Computed values

With DFT (r2SCAN), we obtain for the Sc-Mn compound Sc2Mn5 (C2, #5) a net magnetic moment of 0.0 μB/atom. With r²SCAN+rVV10, we obtain for Al2Zr3P8O24F10 (P-1, #2) a bulk modulus of 26 GPa. Calculations on BaY2S4 (P-4m2) with r²SCAN+rVV10 yield a density of 4.45 g/cm³, an energy above competing phases of 142 meV/atom and a cohesive energy of 5.69 eV/atom. When BaY2S4 (CaFe2O4 type, Pnma) is measured, the density is 4.03 g/cm³ (X-ray density). Calculations on GaSi3N5 (P63/m, #176) with DFT (r2SCAN) yield a calculated least direct gap of 3.19 eV. Calculations on iron molybdenum oxide (FeMoO4) (Cmmm, #65) with r²SCAN+U yield a calculated least direct gap of 1.48 eV. With r²SCAN+rVV10, we obtain for Sb3Te5 (C2/m, #12) a volume of 33 Å³/atom. Calculations on aluminum molybdenum oxide (Al2MoO6) (P-31m, #162) with DFT (r2SCAN) yield a shear modulus of 178 GPa and a Young's modulus of 436 GPa. Calculations on CaNF (P-3m1, #164) with DFT (r2SCAN) (remark: the magnetic order is undecided) yield a net magnetic moment of 0.0 μB/atom. Calculations on a (110) slab of lanthanum cobalt iridium boride (LaCo2Ir2B4) (P-4, #81) with DFT (r2SCAN) yield a surface energy of 1.9 J/m2. Calculations on iron oxide (Fe11O16) (R-3m, #166) with r²SCAN+U yield a formation energy of -1.6 eV/atom. Calculations on CsSbO2 (C2/c, #15) with DFT (r2SCAN) yield a shear modulus of 13 GPa and a Young's modulus of 32 GPa. With DFT (r2SCAN), we obtain for CaFe3 (P4mm) a formation energy of 0.5 eV/atom.